When orthorhombic Y₂BaO₄ (Pnma) (temperature: 300, mass of: Ba, mass: 87.6) is calculated with Boltzmann equation in r²SCAN, with Ba's mass set to 87.6, the share of the lattice thermal conductivity that is tunnelling between modes at 300 K by the Boltzmann equation in r2SCAN, with one element's mass changed is 7.78 %, the share of the heat-carrying phonons' scattering that is by four-phonon collisions at 300 K by the Boltzmann equation in r2SCAN, with one element's mass changed is 5.1 %, the free path beyond which half of the heat is carried at 300 K by the Boltzmann equation in r2SCAN, with one element's mass changed is 31.9 nm, the lattice thermal conductivity along a at 300 K by the Boltzmann equation in r2SCAN, with one element's mass changed is 4.51 W/(m K), the lattice thermal conductivity along b at 300 K by the Boltzmann equation in r2SCAN, with one element's mass changed is 9.39 W/(m K) and the lattice thermal conductivity along c at 300 K by the Boltzmann equation in r2SCAN, with one element's mass changed is 4.05 W/(m K). We ran Boltzmann equation in r²SCAN, with Te's mass set to 79 on monoclinic ordered CuInTe₀.₅S₁.₅ (C2) (temperature: 300, mass of: Te, mass: 79.0) and found that its share of the lattice thermal conductivity that is tunnelling between modes at 300 K by the Boltzmann equation in r2SCAN, with one element's mass changed is 1.61 %, its share of the heat-carrying phonons' scattering that is by four-phonon collisions at 300 K by the Boltzmann equation in r2SCAN, with one element's mass changed is 17.0 %, its free path beyond which half of the heat is carried at 300 K by the Boltzmann equation in r2SCAN, with one element's mass changed is 222.1 nm, its lattice thermal conductivity along a at 300 K by the Boltzmann equation in r2SCAN, with one element's mass changed is 7.02 W/(m K), its lattice thermal conductivity along b at 300 K by the Boltzmann equation in r2SCAN, with one element's mass changed is 6.55 W/(m K) and its lattice thermal conductivity along c at 300 K by the Boltzmann equation in r2SCAN, with one element's mass changed is 7.19 W/(m K). We ran Boltzmann equation in r²SCAN, with Ba's mass set to 40.1 on BaLu2O4 (Pnma) (temperature: 300, grain: 20, mass of: Ba, mass: 40.1) and found that its share of the lattice thermal conductivity that is tunnelling between modes at 300 K by the Boltzmann equation in r2SCAN, with one element's mass changed is 5.27 %, its share of the heat-carrying phonons' scattering that is by four-phonon collisions at 300 K by the Boltzmann equation in r2SCAN, with one element's mass changed is 4.3 %, its free path beyond which half of the heat is carried at 300 K by the Boltzmann equation in r2SCAN, with one element's mass changed is 34.8 nm, its lattice thermal conductivity along a at 300 K by the Boltzmann equation in r2SCAN, with one element's mass changed is 5.26 W/(m K), its lattice thermal conductivity along b at 300 K by the Boltzmann equation in r2SCAN, with one element's mass changed is 11.69 W/(m K) and its lattice thermal conductivity along c at 300 K by the Boltzmann equation in r2SCAN, with one element's mass changed is 4.28 W/(m K). We ran Boltzmann equation in r²SCAN, with Ba's mass set to 300 on rock-salt BaTe (Fm-3m) (temperature: 300, mass of: Ba, mass: 300.0) and found that its share of the lattice thermal conductivity that is tunnelling between modes at 300 K by the Boltzmann equation in r2SCAN, with one element's mass changed is 1.00 %, its share of the heat-carrying phonons' scattering that is by four-phonon collisions at 300 K by the Boltzmann equation in r2SCAN, with one element's mass changed is 13.0 %, its free path beyond which half of the heat is carried at 300 K by the Boltzmann equation in r2SCAN, with one element's mass changed is 32.7 nm, its lattice thermal conductivity along a at 300 K by the Boltzmann equation in r2SCAN, with one element's mass changed is 4.26 W/(m K), its lattice thermal conductivity along b at 300 K by the Boltzmann equation in r2SCAN, with one element's mass changed is 4.26 W/(m K) and its lattice thermal conductivity along c at 300 K by the Boltzmann equation in r2SCAN, with one element's mass changed is 4.26 W/(m K). We ran Boltzmann equation in r²SCAN, with Sr's mass set to 40.1 on Ruddlesden–Popper Sn₂Sr₃O₇ (Cmc2₁) (temperature: 300, mass of: Sr, mass: 40.1) and found that its share of the lattice thermal conductivity that is tunnelling between modes at 300 K by the Boltzmann equation in r2SCAN, with one element's mass changed is 26.46 %, its share of the heat-carrying phonons' scattering that is by four-phonon collisions at 300 K by the Boltzmann equation in r2SCAN, with one element's mass changed is 14.6 %, its free path beyond which half of the heat is carried at 300 K by the Boltzmann equation in r2SCAN, with one element's mass changed is 22.1 nm, its lattice thermal conductivity along a at 300 K by the Boltzmann equation in r2SCAN, with one element's mass changed is 2.36 W/(m K), its lattice thermal conductivity along b at 300 K by the Boltzmann equation in r2SCAN, with one element's mass changed is 2.95 W/(m K) and its lattice thermal conductivity along c at 300 K by the Boltzmann equation in r2SCAN, with one element's mass changed is 3.10 W/(m K). When tetragonal BaLi₂SiTe₄ (I4̄2m) (temperature: 300, mass of: Li, mass: 63.5) is calculated with Boltzmann equation in r²SCAN, with Li's mass set to 63.5, the share of the lattice thermal conductivity that is tunnelling between modes at 300 K by the Boltzmann equation in r2SCAN, with one element's mass changed is 11.14 %, the share of the heat-carrying phonons' scattering that is by four-phonon collisions at 300 K by the Boltzmann equation in r2SCAN, with one element's mass changed is 11.3 %, the free path beyond which half of the heat is carried at 300 K by the Boltzmann equation in r2SCAN, with one element's mass changed is 13.1 nm, the lattice thermal conductivity along a at 300 K by the Boltzmann equation in r2SCAN, with one element's mass changed is 1.23 W/(m K), the lattice thermal conductivity along b at 300 K by the Boltzmann equation in r2SCAN, with one element's mass changed is 1.23 W/(m K) and the lattice thermal conductivity along c at 300 K by the Boltzmann equation in r2SCAN, with one element's mass changed is 0.85 W/(m K). When rhombohedral SrBa₂TeO₆ (R3̄) (temperature: 300, mass of: O, mass: 4.0) is calculated with Boltzmann equation in r²SCAN, with O's mass set to 4, the share of the lattice thermal conductivity that is tunnelling between modes at 300 K by the Boltzmann equation in r2SCAN, with one element's mass changed is 27.27 %, the share of the heat-carrying phonons' scattering that is by four-phonon collisions at 300 K by the Boltzmann equation in r2SCAN, with one element's mass changed is 37.0 %, the free path beyond which half of the heat is carried at 300 K by the Boltzmann equation in r2SCAN, with one element's mass changed is 1.9 nm, the lattice thermal conductivity along a at 300 K by the Boltzmann equation in r2SCAN, with one element's mass changed is 1.19 W/(m K), the lattice thermal conductivity along b at 300 K by the Boltzmann equation in r2SCAN, with one element's mass changed is 1.19 W/(m K) and the lattice thermal conductivity along c at 300 K by the Boltzmann equation in r2SCAN, with one element's mass changed is 1.39 W/(m K). We ran Boltzmann equation in r²SCAN+rVV10, with Se's mass set to 300 on NiAs-type MgSe (P6₃/mmc) (temperature: 300, mass of: Se, mass: 300.0) and found that its share of the lattice thermal conductivity that is tunnelling between modes at 300 K by the Boltzmann equation in r2SCAN, with one element's mass changed is 2.20 %, its share of the heat-carrying phonons' scattering that is by four-phonon collisions at 300 K by the Boltzmann equation in r2SCAN, with one element's mass changed is 10.7 %, its free path beyond which half of the heat is carried at 300 K by the Boltzmann equation in r2SCAN, with one element's mass changed is 22.6 nm, its lattice thermal conductivity along a at 300 K by the Boltzmann equation in r2SCAN, with one element's mass changed is 4.32 W/(m K), its lattice thermal conductivity along b at 300 K by the Boltzmann equation in r2SCAN, with one element's mass changed is 4.32 W/(m K) and its lattice thermal conductivity along c at 300 K by the Boltzmann equation in r2SCAN, with one element's mass changed is 5.61 W/(m K). We ran Boltzmann equation in r²SCAN, with Sr's mass set to 40.1 on SrCaP2 (P-62m) (temperature: 300, grain: 20, mass of: Sr, mass: 40.1) and found that its share of the lattice thermal conductivity that is tunnelling between modes at 300 K by the Boltzmann equation in r2SCAN, with one element's mass changed is 7.00 %, its share of the heat-carrying phonons' scattering that is by four-phonon collisions at 300 K by the Boltzmann equation in r2SCAN, with one element's mass changed is 7.0 %, its free path beyond which half of the heat is carried at 300 K by the Boltzmann equation in r2SCAN, with one element's mass changed is 20.4 nm, its lattice thermal conductivity along a at 300 K by the Boltzmann equation in r2SCAN, with one element's mass changed is 4.40 W/(m K), its lattice thermal conductivity along b at 300 K by the Boltzmann equation in r2SCAN, with one element's mass changed is 4.40 W/(m K) and its lattice thermal conductivity along c at 300 K by the Boltzmann equation in r2SCAN, with one element's mass changed is 4.25 W/(m K). We ran Boltzmann equation in r²SCAN, with Mg's mass set to 65.4 on orthorhombic ordered Mg₀.₅Zn₀.₅O (Pna2₁) (temperature: 300, mass of: Mg, mass: 65.4) and found that its share of the lattice thermal conductivity that is tunnelling between modes at 300 K by the Boltzmann equation in r2SCAN, with one element's mass changed is 0.92 %, its share of the heat-carrying phonons' scattering that is by four-phonon collisions at 300 K by the Boltzmann equation in r2SCAN, with one element's mass changed is 8.2 %, its free path beyond which half of the heat is carried at 300 K by the Boltzmann equation in r2SCAN, with one element's mass changed is 125.0 nm, its lattice thermal conductivity along a at 300 K by the Boltzmann equation in r2SCAN, with one element's mass changed is 41.14 W/(m K), its lattice thermal conductivity along b at 300 K by the Boltzmann equation in r2SCAN, with one element's mass changed is 40.03 W/(m K) and its lattice thermal conductivity along c at 300 K by the Boltzmann equation in r2SCAN, with one element's mass changed is 44.88 W/(m K). We ran Boltzmann equation in r²SCAN+rVV10, with S's mass set to 202 on orthorhombic InAc₃S₆ (Cmc2₁) (temperature: 300, mass of: S, mass: 202.0) and found that its share of the lattice thermal conductivity that is tunnelling between modes at 300 K by the Boltzmann equation in r2SCAN, with one element's mass changed is 7.45 %, its share of the heat-carrying phonons' scattering that is by four-phonon collisions at 300 K by the Boltzmann equation in r2SCAN, with one element's mass changed is 4.5 %, its free path beyond which half of the heat is carried at 300 K by the Boltzmann equation in r2SCAN, with one element's mass changed is 45.3 nm, its lattice thermal conductivity along a at 300 K by the Boltzmann equation in r2SCAN, with one element's mass changed is 1.61 W/(m K), its lattice thermal conductivity along b at 300 K by the Boltzmann equation in r2SCAN, with one element's mass changed is 1.41 W/(m K) and its lattice thermal conductivity along c at 300 K by the Boltzmann equation in r2SCAN, with one element's mass changed is 1.96 W/(m K). We ran Boltzmann equation in r²SCAN, with Al's mass set to 69.7 on tetragonal ordered CuIn₀.₅Al₀.₅S₂ (I4̄2m) (temperature: 300, mass of: Al, mass: 69.7) and found that its share of the lattice thermal conductivity that is tunnelling between modes at 300 K by the Boltzmann equation in r2SCAN, with one element's mass changed is 1.46 %, its share of the heat-carrying phonons' scattering that is by four-phonon collisions at 300 K by the Boltzmann equation in r2SCAN, with one element's mass changed is 16.8 %, its free path beyond which half of the heat is carried at 300 K by the Boltzmann equation in r2SCAN, with one element's mass changed is 157.0 nm, its lattice thermal conductivity along a at 300 K by the Boltzmann equation in r2SCAN, with one element's mass changed is 8.36 W/(m K), its lattice thermal conductivity along b at 300 K by the Boltzmann equation in r2SCAN, with one element's mass changed is 8.36 W/(m K) and its lattice thermal conductivity along c at 300 K by the Boltzmann equation in r2SCAN, with one element's mass changed is 6.81 W/(m K). We ran Boltzmann equation in r²SCAN+rVV10, with S's mass set to 79 on monoclinic ordered InSe₀.₇₅S₀.₂₅ (Cm) (temperature: 300, mass of: S, mass: 79.0) and found that its share of the lattice thermal conductivity that is tunnelling between modes at 300 K by the Boltzmann equation in r2SCAN, with one element's mass changed is 1.00 %, its share of the heat-carrying phonons' scattering that is by four-phonon collisions at 300 K by the Boltzmann equation in r2SCAN, with one element's mass changed is 17.0 %, its free path beyond which half of the heat is carried at 300 K by the Boltzmann equation in r2SCAN, with one element's mass changed is 81.2 nm, its lattice thermal conductivity along a at 300 K by the Boltzmann equation in r2SCAN, with one element's mass changed is 1.72 W/(m K), its lattice thermal conductivity along b at 300 K by the Boltzmann equation in r2SCAN, with one element's mass changed is 11.37 W/(m K) and its lattice thermal conductivity along c at 300 K by the Boltzmann equation in r2SCAN, with one element's mass changed is 10.37 W/(m K). We ran Boltzmann equation in r²SCAN+rVV10, with Na's mass set to 6.9 on orthorhombic AlNaK₂As₂ (Ibam) (temperature: 300, mass of: Na, mass: 6.9) and found that its share of the lattice thermal conductivity that is tunnelling between modes at 300 K by the Boltzmann equation in r2SCAN, with one element's mass changed is 5.00 %, its share of the heat-carrying phonons' scattering that is by four-phonon collisions at 300 K by the Boltzmann equation in r2SCAN, with one element's mass changed is 12.0 %, its free path beyond which half of the heat is carried at 300 K by the Boltzmann equation in r2SCAN, with one element's mass changed is 19.8 nm, its lattice thermal conductivity along a at 300 K by the Boltzmann equation in r2SCAN, with one element's mass changed is 2.47 W/(m K), its lattice thermal conductivity along b at 300 K by the Boltzmann equation in r2SCAN, with one element's mass changed is 1.48 W/(m K) and its lattice thermal conductivity along c at 300 K by the Boltzmann equation in r2SCAN, with one element's mass changed is 3.99 W/(m K). We ran Boltzmann equation in r²SCAN, with Be's mass set to 65.4 on cubic BeZn₃Se₄ (P4̄3m) (temperature: 300, grain: 20, mass of: Be, mass: 65.4) and found that its share of the lattice thermal conductivity that is tunnelling between modes at 300 K by the Boltzmann equation in r2SCAN, with one element's mass changed is 1.32 %, its share of the heat-carrying phonons' scattering that is by four-phonon collisions at 300 K by the Boltzmann equation in r2SCAN, with one element's mass changed is 12.5 %, its free path beyond which half of the heat is carried at 300 K by the Boltzmann equation in r2SCAN, with one element's mass changed is 108.3 nm, its lattice thermal conductivity along a at 300 K by the Boltzmann equation in r2SCAN, with one element's mass changed is 15.40 W/(m K), its lattice thermal conductivity along b at 300 K by the Boltzmann equation in r2SCAN, with one element's mass changed is 15.40 W/(m K) and its lattice thermal conductivity along c at 300 K by the Boltzmann equation in r2SCAN, with one element's mass changed is 15.40 W/(m K). We ran Boltzmann equation in r²SCAN, with S's mass set to 16 on cubic HfCa₆S₈ (Fm3̄m) (temperature: 300, grain: 20, mass of: S, mass: 16.0) and found that its share of the lattice thermal conductivity that is tunnelling between modes at 300 K by the Boltzmann equation in r2SCAN, with one element's mass changed is 4.68 %, its share of the heat-carrying phonons' scattering that is by four-phonon collisions at 300 K by the Boltzmann equation in r2SCAN, with one element's mass changed is 4.5 %, its free path beyond which half of the heat is carried at 300 K by the Boltzmann equation in r2SCAN, with one element's mass changed is 66.7 nm, its lattice thermal conductivity along a at 300 K by the Boltzmann equation in r2SCAN, with one element's mass changed is 5.73 W/(m K), its lattice thermal conductivity along b at 300 K by the Boltzmann equation in r2SCAN, with one element's mass changed is 5.73 W/(m K) and its lattice thermal conductivity along c at 300 K by the Boltzmann equation in r2SCAN, with one element's mass changed is 5.73 W/(m K). We ran Boltzmann equation in r²SCAN, with Mg's mass set to 55.9 on ilmenite TiMgO₃ (temperature: 300, mass of: Mg, mass: 55.9) and found that its share of the lattice thermal conductivity that is tunnelling between modes at 300 K by the Boltzmann equation in r2SCAN, with one element's mass changed is 4.59 %, its share of the heat-carrying phonons' scattering that is by four-phonon collisions at 300 K by the Boltzmann equation in r2SCAN, with one element's mass changed is 4.7 %, its free path beyond which half of the heat is carried at 300 K by the Boltzmann equation in r2SCAN, with one element's mass changed is 61.7 nm, its lattice thermal conductivity along a at 300 K by the Boltzmann equation in r2SCAN, with one element's mass changed is 10.89 W/(m K), its lattice thermal conductivity along b at 300 K by the Boltzmann equation in r2SCAN, with one element's mass changed is 10.89 W/(m K) and its lattice thermal conductivity along c at 300 K by the Boltzmann equation in r2SCAN, with one element's mass changed is 10.80 W/(m K). When La(CN2)Br (P21/m) (temperature: 300, mass of: N, mass: 56.0) is calculated with Boltzmann equation in r²SCAN, with N's mass set to 56, the share of the lattice thermal conductivity that is tunnelling between modes at 300 K by the Boltzmann equation in r2SCAN, with one element's mass changed is 4.97 %, the share of the heat-carrying phonons' scattering that is by four-phonon collisions at 300 K by the Boltzmann equation in r2SCAN, with one element's mass changed is 13.6 %, the free path beyond which half of the heat is carried at 300 K by the Boltzmann equation in r2SCAN, with one element's mass changed is 11.6 nm, the lattice thermal conductivity along a at 300 K by the Boltzmann equation in r2SCAN, with one element's mass changed is 3.62 W/(m K), the lattice thermal conductivity along b at 300 K by the Boltzmann equation in r2SCAN, with one element's mass changed is 3.63 W/(m K) and the lattice thermal conductivity along c at 300 K by the Boltzmann equation in r2SCAN, with one element's mass changed is 2.65 W/(m K). We ran Boltzmann equation in r²SCAN, with Ga's mass set to 206 on tetragonal GaCuSiSe₄ (I4̄) (temperature: 300, mass of: Ga, mass: 206.0) and found that its share of the lattice thermal conductivity that is tunnelling between modes at 300 K by the Boltzmann equation in r2SCAN, with one element's mass changed is 0.94 %, its share of the heat-carrying phonons' scattering that is by four-phonon collisions at 300 K by the Boltzmann equation in r2SCAN, with one element's mass changed is 8.6 %, its free path beyond which half of the heat is carried at 300 K by the Boltzmann equation in r2SCAN, with one element's mass changed is 140.7 nm, its lattice thermal conductivity along a at 300 K by the Boltzmann equation in r2SCAN, with one element's mass changed is 5.56 W/(m K), its lattice thermal conductivity along b at 300 K by the Boltzmann equation in r2SCAN, with one element's mass changed is 5.56 W/(m K) and its lattice thermal conductivity along c at 300 K by the Boltzmann equation in r2SCAN, with one element's mass changed is 7.23 W/(m K). We ran Boltzmann equation in r²SCAN, with P's mass set to 74.9 on monoclinic Cu₃PSe₂S₂ (C2) (temperature: 300, mass of: P, mass: 74.9) and found that its share of the lattice thermal conductivity that is tunnelling between modes at 300 K by the Boltzmann equation in r2SCAN, with one element's mass changed is 3.75 %, its share of the heat-carrying phonons' scattering that is by four-phonon collisions at 300 K by the Boltzmann equation in r2SCAN, with one element's mass changed is 12.1 %, its free path beyond which half of the heat is carried at 300 K by the Boltzmann equation in r2SCAN, with one element's mass changed is 87.1 nm, its lattice thermal conductivity along a at 300 K by the Boltzmann equation in r2SCAN, with one element's mass changed is 3.57 W/(m K), its lattice thermal conductivity along b at 300 K by the Boltzmann equation in r2SCAN, with one element's mass changed is 2.87 W/(m K) and its lattice thermal conductivity along c at 300 K by the Boltzmann equation in r2SCAN, with one element's mass changed is 3.42 W/(m K). We ran Boltzmann equation in r²SCAN+rVV10, with Se's mass set to 32.1 on triclinic SiAsSe (P1̄) (temperature: 300, mass of: Se, mass: 32.1) and found that its share of the lattice thermal conductivity that is tunnelling between modes at 300 K by the Boltzmann equation in r2SCAN, with one element's mass changed is 0.69 %, its share of the heat-carrying phonons' scattering that is by four-phonon collisions at 300 K by the Boltzmann equation in r2SCAN, with one element's mass changed is 9.1 %, its free path beyond which half of the heat is carried at 300 K by the Boltzmann equation in r2SCAN, with one element's mass changed is 52.9 nm, its lattice thermal conductivity along a at 300 K by the Boltzmann equation in r2SCAN, with one element's mass changed is 6.82 W/(m K), its lattice thermal conductivity along b at 300 K by the Boltzmann equation in r2SCAN, with one element's mass changed is 14.33 W/(m K) and its lattice thermal conductivity along c at 300 K by the Boltzmann equation in r2SCAN, with one element's mass changed is 3.77 W/(m K). We ran Boltzmann equation in r²SCAN, with Li's mass set to 1 on 2H-NbLiS₂ (temperature: 300, mass of: Li, mass: 1.0) and found that its share of the lattice thermal conductivity that is tunnelling between modes at 300 K by the Boltzmann equation in r2SCAN, with one element's mass changed is 0.00 %, its share of the heat-carrying phonons' scattering that is by four-phonon collisions at 300 K by the Boltzmann equation in r2SCAN, with one element's mass changed is 6.0 %, its free path beyond which half of the heat is carried at 300 K by the Boltzmann equation in r2SCAN, with one element's mass changed is 78.4 nm, its lattice thermal conductivity along a at 300 K by the Boltzmann equation in r2SCAN, with one element's mass changed is 36.27 W/(m K), its lattice thermal conductivity along b at 300 K by the Boltzmann equation in r2SCAN, with one element's mass changed is 36.27 W/(m K) and its lattice thermal conductivity along c at 300 K by the Boltzmann equation in r2SCAN, with one element's mass changed is 9.10 W/(m K). When rhombohedral ordered ZnTe₀.₅S₀.₅ (R3m) (temperature: 300, grain: 20, mass of: S, mass: 79.0) is calculated with Boltzmann equation in r²SCAN+rVV10, with S's mass set to 79, the share of the lattice thermal conductivity that is tunnelling between modes at 300 K by the Boltzmann equation in r2SCAN, with one element's mass changed is 0.89 %, the share of the heat-carrying phonons' scattering that is by four-phonon collisions at 300 K by the Boltzmann equation in r2SCAN, with one element's mass changed is 16.3 %, the free path beyond which half of the heat is carried at 300 K by the Boltzmann equation in r2SCAN, with one element's mass changed is 68.1 nm, the lattice thermal conductivity along a at 300 K by the Boltzmann equation in r2SCAN, with one element's mass changed is 9.91 W/(m K), the lattice thermal conductivity along b at 300 K by the Boltzmann equation in r2SCAN, with one element's mass changed is 9.91 W/(m K) and the lattice thermal conductivity along c at 300 K by the Boltzmann equation in r2SCAN, with one element's mass changed is 9.33 W/(m K). We ran Boltzmann equation in r²SCAN, with Sr's mass set to 40.1 on trigonal Ca₂SrO₃ (P3̄m1) (temperature: 300, grain: 20, mass of: Sr, mass: 40.1) and found that its share of the lattice thermal conductivity that is tunnelling between modes at 300 K by the Boltzmann equation in r2SCAN, with one element's mass changed is 2.45 %, its share of the heat-carrying phonons' scattering that is by four-phonon collisions at 300 K by the Boltzmann equation in r2SCAN, with one element's mass changed is 10.6 %, its free path beyond which half of the heat is carried at 300 K by the Boltzmann equation in r2SCAN, with one element's mass changed is 21.2 nm, its lattice thermal conductivity along a at 300 K by the Boltzmann equation in r2SCAN, with one element's mass changed is 14.03 W/(m K), its lattice thermal conductivity along b at 300 K by the Boltzmann equation in r2SCAN, with one element's mass changed is 14.03 W/(m K) and its lattice thermal conductivity along c at 300 K by the Boltzmann equation in r2SCAN, with one element's mass changed is 16.49 W/(m K). When trigonal AlSiO₃ (P3̄1m) (temperature: 300, grain: 20, mass of: Si, mass: 70.8) is calculated with Boltzmann equation in r²SCAN, with Si's mass set to 70.8, the share of the lattice thermal conductivity that is tunnelling between modes at 300 K by the Boltzmann equation in r2SCAN, with one element's mass changed is 1.00 %, the share of the heat-carrying phonons' scattering that is by four-phonon collisions at 300 K by the Boltzmann equation in r2SCAN, with one element's mass changed is 2.0 %, the free path beyond which half of the heat is carried at 300 K by the Boltzmann equation in r2SCAN, with one element's mass changed is 183.3 nm, the lattice thermal conductivity along a at 300 K by the Boltzmann equation in r2SCAN, with one element's mass changed is 59.13 W/(m K), the lattice thermal conductivity along b at 300 K by the Boltzmann equation in r2SCAN, with one element's mass changed is 59.13 W/(m K) and the lattice thermal conductivity along c at 300 K by the Boltzmann equation in r2SCAN, with one element's mass changed is 41.56 W/(m K). When tetragonal WCaBa₂O₆ (I4/m) (temperature: 300, mass of: Ba, mass: 87.6) is calculated with Boltzmann equation in r²SCAN, with Ba's mass set to 87.6, the share of the lattice thermal conductivity that is tunnelling between modes at 300 K by the Boltzmann equation in r2SCAN, with one element's mass changed is 22.17 %, the share of the heat-carrying phonons' scattering that is by four-phonon collisions at 300 K by the Boltzmann equation in r2SCAN, with one element's mass changed is 29.3 %, the free path beyond which half of the heat is carried at 300 K by the Boltzmann equation in r2SCAN, with one element's mass changed is 2.3 nm, the lattice thermal conductivity along a at 300 K by the Boltzmann equation in r2SCAN, with one element's mass changed is 1.65 W/(m K), the lattice thermal conductivity along b at 300 K by the Boltzmann equation in r2SCAN, with one element's mass changed is 1.65 W/(m K) and the lattice thermal conductivity along c at 300 K by the Boltzmann equation in r2SCAN, with one element's mass changed is 1.70 W/(m K). We ran Boltzmann equation in r²SCAN, with Si's mass set to 72.6 on FeSi-type RuSi (P213) (temperature: 300, mass of: Si, mass: 72.6) and found that its share of the lattice thermal conductivity that is tunnelling between modes at 300 K by the Boltzmann equation in r2SCAN, with one element's mass changed is 1.51 %, its share of the heat-carrying phonons' scattering that is by four-phonon collisions at 300 K by the Boltzmann equation in r2SCAN, with one element's mass changed is 4.1 %, its free path beyond which half of the heat is carried at 300 K by the Boltzmann equation in r2SCAN, with one element's mass changed is 34.9 nm, its lattice thermal conductivity along a at 300 K by the Boltzmann equation in r2SCAN, with one element's mass changed is 11.23 W/(m K), its lattice thermal conductivity along b at 300 K by the Boltzmann equation in r2SCAN, with one element's mass changed is 11.23 W/(m K) and its lattice thermal conductivity along c at 300 K by the Boltzmann equation in r2SCAN, with one element's mass changed is 11.23 W/(m K). When monoclinic MgAg₂SiSeS₃ (Cm) (temperature: 300, mass of: Ag, mass: 63.5) is calculated with Boltzmann equation in r²SCAN, with Ag's mass set to 63.5, the share of the lattice thermal conductivity that is tunnelling between modes at 300 K by the Boltzmann equation in r2SCAN, with one element's mass changed is 19.23 %, the share of the heat-carrying phonons' scattering that is by four-phonon collisions at 300 K by the Boltzmann equation in r2SCAN, with one element's mass changed is 26.8 %, the free path beyond which half of the heat is carried at 300 K by the Boltzmann equation in r2SCAN, with one element's mass changed is 13.5 nm, the lattice thermal conductivity along a at 300 K by the Boltzmann equation in r2SCAN, with one element's mass changed is 0.97 W/(m K), the lattice thermal conductivity along b at 300 K by the Boltzmann equation in r2SCAN, with one element's mass changed is 1.27 W/(m K) and the lattice thermal conductivity along c at 300 K by the Boltzmann equation in r2SCAN, with one element's mass changed is 0.89 W/(m K). We ran Boltzmann equation in r²SCAN, with Sr's mass set to 124.9 on Sr-åkermanite (Sr2MgSi2O7) (P-421m) (temperature: 300, mass of: Sr, mass: 124.9) and found that its share of the lattice thermal conductivity that is tunnelling between modes at 300 K by the Boltzmann equation in r2SCAN, with one element's mass changed is 17.46 %, its share of the heat-carrying phonons' scattering that is by four-phonon collisions at 300 K by the Boltzmann equation in r2SCAN, with one element's mass changed is 9.2 %, its free path beyond which half of the heat is carried at 300 K by the Boltzmann equation in r2SCAN, with one element's mass changed is 29.6 nm, its lattice thermal conductivity along a at 300 K by the Boltzmann equation in r2SCAN, with one element's mass changed is 2.86 W/(m K), its lattice thermal conductivity along b at 300 K by the Boltzmann equation in r2SCAN, with one element's mass changed is 2.86 W/(m K) and its lattice thermal conductivity along c at 300 K by the Boltzmann equation in r2SCAN, with one element's mass changed is 1.93 W/(m K). When orthorhombic ZnCa₂O₃ (Cmc2₁) (temperature: 300, mass of: Zn, mass: 200.0) is calculated with Boltzmann equation in r²SCAN, with Zn's mass set to 200, the share of the lattice thermal conductivity that is tunnelling between modes at 300 K by the Boltzmann equation in r2SCAN, with one element's mass changed is 3.70 %, the share of the heat-carrying phonons' scattering that is by four-phonon collisions at 300 K by the Boltzmann equation in r2SCAN, with one element's mass changed is 5.3 %, the free path beyond which half of the heat is carried at 300 K by the Boltzmann equation in r2SCAN, with one element's mass changed is 66.3 nm, the lattice thermal conductivity along a at 300 K by the Boltzmann equation in r2SCAN, with one element's mass changed is 5.93 W/(m K), the lattice thermal conductivity along b at 300 K by the Boltzmann equation in r2SCAN, with one element's mass changed is 6.10 W/(m K) and the lattice thermal conductivity along c at 300 K by the Boltzmann equation in r2SCAN, with one element's mass changed is 12.66 W/(m K). We ran Boltzmann equation in r²SCAN, with Ge's mass set to 28.1 on monoclinic ZnNa₂GeO₄ (Pc) (temperature: 300, mass of: Ge, mass: 28.1) and found that its share of the lattice thermal conductivity that is tunnelling between modes at 300 K by the Boltzmann equation in r2SCAN, with one element's mass changed is 6.00 %, its share of the heat-carrying phonons' scattering that is by four-phonon collisions at 300 K by the Boltzmann equation in r2SCAN, with one element's mass changed is 9.0 %, its free path beyond which half of the heat is carried at 300 K by the Boltzmann equation in r2SCAN, with one element's mass changed is 61.1 nm, its lattice thermal conductivity along a at 300 K by the Boltzmann equation in r2SCAN, with one element's mass changed is 6.49 W/(m K), its lattice thermal conductivity along b at 300 K by the Boltzmann equation in r2SCAN, with one element's mass changed is 5.09 W/(m K) and its lattice thermal conductivity along c at 300 K by the Boltzmann equation in r2SCAN, with one element's mass changed is 7.26 W/(m K). When tetragonal SnGa₄Sb₂Se (I4̄2m) (temperature: 300, mass of: Se, mass: 127.6) is calculated with Boltzmann equation in r²SCAN+rVV10, with Se's mass set to 127.6, the share of the lattice thermal conductivity that is tunnelling between modes at 300 K by the Boltzmann equation in r2SCAN, with one element's mass changed is 1.03 %, the share of the heat-carrying phonons' scattering that is by four-phonon collisions at 300 K by the Boltzmann equation in r2SCAN, with one element's mass changed is 12.7 %, the free path beyond which half of the heat is carried at 300 K by the Boltzmann equation in r2SCAN, with one element's mass changed is 233.1 nm, the lattice thermal conductivity along a at 300 K by the Boltzmann equation in r2SCAN, with one element's mass changed is 12.65 W/(m K), the lattice thermal conductivity along b at 300 K by the Boltzmann equation in r2SCAN, with one element's mass changed is 12.65 W/(m K) and the lattice thermal conductivity along c at 300 K by the Boltzmann equation in r2SCAN, with one element's mass changed is 11.14 W/(m K).